Calculated properties

PtCoIr2 (P4mm, no. 99), spiral order, spins rotating in 90° steps; rVV10 (remark: doubtful); energy referenced to the solution from a parallel initial spin alignment 65.41 meV per Co atom